DFT results

SrCaN (space group R3m), pair: Ca Sr by a learned potential, in random cells that it relaxed and DFT didn't => ordering energy from a machine-learned potential -8 meV/atom